Q: What does r²SCAN give for LiHg2Tl (Fm-3m, no. 225)?
A: The mean atomic volume is 24 A^3/atom.